Computed values

HfW₃C₄ (C2/m)
functional: HSE06
remark: doubtful: it includes the strain energy of another functional's geometry
E_form: -0.11 eV atom⁻¹

InYGa (P6̄2m)
functional: PBEsol
E_form: -0.56 eV atom⁻¹

Sc₂AsPS₈ (P1)
functional: r²SCAN+D3(BJ)
E_form: -1.07 eV atom⁻¹

KSrBr₃ (Cmcm)
functional: r2SCAN
E_form: -2.36 eV atom⁻¹

Ru₄SiGe (Pmn2₁)
functional: PBEsol
E_form: -0.27 eV atom⁻¹

Pt5P2 (C2/c)
functional: r²SCAN+SOC
remark: doubtful: it includes the strain energy of another functional's geometry
E_form: -0.41 eV atom⁻¹

ZrSSe (Cm)
functional: rev-vdW-DF2
E_form: -1.54 eV atom⁻¹

In3GaAl4As8 (Pm)
functional: HSE06
E_form: -0.49 eV atom⁻¹

La2YIn3Se5S (P1)
functional: SevenNet-l3i5 (machine-learned potential)
E_form: -1.34 eV atom⁻¹

Ba₄Sr₄Ca₅ (I4/m)
functional: SOGGA
remark: doubtful: it includes the strain energy of another functional's geometry
E_form: 0.04 eV atom⁻¹

NaLi₃H₄Se₄ (P2)
functional: HSE06
E_form: -0.71 eV atom⁻¹

CoMnS3 (P21/m)
functional: MACE-MPA-0 (machine-learned potential)
E_form: -0.49 eV atom⁻¹